HSE run on MgCdZn2Se4 [I-42m], S substituting for Se, 1 in 16 finished: calculated widest band gap in the vicinity of the Fermi level = 2.429 eV, calculated E_gap (HOMO-LUMO) = 2.429 eV
GGA-PBEsol run on Sr3CaS4 [P4/mmm, #123] finished: calculated widest band gap in the vicinity of the Fermi level = 2.252 eV, calculated E_gap (HOMO-LUMO) = 2.252 eV